Cu4NiAl3S8 (P-4) / r2SCAN meta-GGA / mass per unit volume: 3.73 g/cm³ / signed distance to the hull of all other phases (positive above): 11 meV per atom / atomization energy per atom: 4.23 eV/atom
Pt₃B (Cm) / r2SCAN meta-GGA / mass per unit volume: 18.21 g/cm³ / atomization energy per atom: 6.03 eV/atom / electronic density of states at the Fermi level N(E_F): 0.346 per eV per atom
Ga₆InNi₆Hf (R3̄m) / r²SCAN+rVV10 / mass per unit volume: 8.91 g/cm³ / signed distance to the hull of all other phases (positive above): 164 meV per atom / atomization energy per atom: 4.37 eV/atom / electronic density of states at the Fermi level N(E_F): 0.40 per eV per atom
SbAsI6 (R3) / r²SCAN+rVV10 / mass per unit volume: 5.08 g/cm³ / signed distance to the hull of all other phases (positive above): 5 meV per atom / atomization energy per atom: 2.10 eV/atom
Al₇ZnAs₈ (F4̄3m) / r2SCAN meta-GGA / mass per unit volume: 3.89 g/cm³ / signed distance to the hull of all other phases (positive above): 39 meV per atom / atomization energy per atom: 3.63 eV/atom / electronic density of states at the Fermi level N(E_F): 0.31 per eV per atom
CuZnGa₂AlNH₃Se₅S (Pmn2₁) / rev-vdW-DF2 / mass per unit volume: 4.26 g/cm³ / signed distance to the hull of all other phases (positive above): 55 meV per atom
BaThS2 (R-3m) / r2SCAN meta-GGA / mass per unit volume: 6.63 g/cm³ / signed distance to the hull of all other phases (positive above): 88 meV per atom / atomization energy per atom: 5.62 eV/atom / electronic density of states at the Fermi level N(E_F): 0.53 per eV per atom
Bi₇BePd₁₅Ni (P1) / r2SCAN meta-GGA / mass per unit volume: 12.14 g/cm³ / atomization energy per atom: 3.79 eV/atom / electronic density of states at the Fermi level N(E_F): 0.40 per eV per atom
Pd₅Ni₄Ti₂Sc (P4/mmm) / r2SCAN meta-GGA / mass per unit volume: 9.23 g/cm³ / signed distance to the hull of all other phases (positive above): 86 meV per atom / atomization energy per atom: 4.94 eV/atom / electronic density of states at the Fermi level N(E_F): 0.28 per eV per atom
Zn₄Pt₁₁Mg₁₂ (R3̄m), spin-paired calculation / r2SCAN meta-GGA / mass per unit volume: 10.17 g/cm³ / atomization energy per atom: 3.96 eV/atom / electronic density of states at the Fermi level N(E_F): 0.289 per eV per atom
Co₆O₁₂H₅ (P1) / r²SCAN+U / mass per unit volume: 5.47 g/cm³
BiScSnO6 (P42nm) / r²SCAN+rVV10 / mass per unit volume: 6.90 g/cm³ / signed distance to the hull of all other phases (positive above): 24 meV per atom / atomization energy per atom: 5.15 eV/atom
ZrLu₂N₂ (P3̄m1) / r²SCAN+rVV10 / mass per unit volume: 9.92 g/cm³ / signed distance to the hull of all other phases (positive above): 82 meV per atom / atomization energy per atom: 6.56 eV/atom / electronic density of states at the Fermi level N(E_F): 0.32 per eV per atom
In₈Sr₃SiI₃₂ (C2/m) / optB86b-vdW / mass per unit volume: 4.56 g/cm³ / signed distance to the hull of all other phases (positive above): 48 meV per atom
Co₂Fe₄LaK (Amm2) / r2SCAN meta-GGA / mass per unit volume: 5.76 g/cm³ / signed distance to the hull of all other phases (positive above): 588 meV per atom / atomization energy per atom: 3.65 eV/atom / electronic density of states at the Fermi level N(E_F): 0.65 per eV per atom
SrLa3Cr2Ru2O12 (P1) / r2SCAN meta-GGA / mass per unit volume: 6.90 g/cm³ / signed distance to the hull of all other phases (positive above): 25 meV per atom / atomization energy per atom: 6.05 eV/atom / electronic density of states at the Fermi level N(E_F): 0.32 per eV per atom